Calculated properties

| Crystal | Space group | Case | Method | Result |
|---|---|---|---|---|
| Zr3Ti4NiSi8 | Pm | neutral Si vacancy (site 4 of 8), 32-atom cell | LDA | density of electronic states g(E) within roughly 0.4 eV on either side of the Fermi level 0.615 states/eV per atom |
| orthorhombic BiCu3S4 | Pmn21 | tin on the bismuth site (Sn_Bi), sublattice concentration 1/4 | r²SCAN | density of electronic states g(E) within roughly 0.4 eV on either side of the Fermi level 0.593 states/eV per atom |
| tetragonal Pd6PtCr | P4/mmm | neutral vacant palladium site (Va_Pd) (site 1 of 2), periodic cell with 32 atoms | r2SCAN+rVV10 | density of electronic states g(E) within roughly 0.4 eV on either side of the Fermi level 1.219 states/eV per atom; spin polarization near the Fermi level 37.70 %; largest atomic spin magnetic moment 3.507 Bohr magnetons |
| trigonal Ga5IrSc3 | P31m | neutral vacant gallium site (Va_Ga) (9-fold site), periodic cell with 27 atoms | PBEsol | density of electronic states g(E) within roughly 0.4 eV on either side of the Fermi level 0.441 states/eV per atom |
| hexagonal Ir3UB2 | P6/mmm | - | v2-sregTM | density of electronic states g(E) within roughly 0.4 eV on either side of the Fermi level 0.746 states/eV per atom; spin polarization near the Fermi level 50.53 %; largest atomic spin magnetic moment 2.104 Bohr magnetons |
| tetragonal BiTi3 | I4/mcm | - | BEEF-vdW | density of electronic states g(E) within roughly 0.4 eV on either side of the Fermi level 1.110 states/eV per atom |
| hexagonal VNb2TaN4 | P-6m2 | neutral vacant vanadium site (Va_V), periodic cell with 32 atoms | PBEsol | density of electronic states g(E) within roughly 0.4 eV on either side of the Fermi level 0.319 states/eV per atom; spin polarization near the Fermi level 16.54 %; net spin magnetic moment per cell 1.343 Bohr magnetons; largest atomic spin magnetic moment 0.351 Bohr magnetons |
| tetragonal PdPt4MgSb | P4/mmm | neutral palladium antisite on the antimony site (Pd_Sb), periodic cell with 28 atoms | HSE06 | density of electronic states g(E) within roughly 0.4 eV on either side of the Fermi level 0.525 states/eV per atom |
| monoclinic Ge3Si4C3 | Cm | - | MS-B86bl | density of electronic states g(E) within roughly 0.4 eV on either side of the Fermi level 0.123 states/eV per atom |
| tetragonal Ba4As | I4/m | - | HISS | density of electronic states g(E) within roughly 0.4 eV on either side of the Fermi level 0.739 states/eV per atom |
| orthorhombic NiFe5B6 | Amm2 | - | N12 | density of electronic states g(E) within roughly 0.4 eV on either side of the Fermi level 0.726 states/eV per atom; spin polarization near the Fermi level -36.12 %; largest atomic spin magnetic moment 0.949 Bohr magnetons |
| trigonal Ni3Co8Rh5 | P3m1 | - | BEEF-vdW | density of electronic states g(E) within roughly 0.4 eV on either side of the Fermi level 1.153 states/eV per atom; spin polarization near the Fermi level -34.61 %; largest atomic spin magnetic moment 1.827 Bohr magnetons |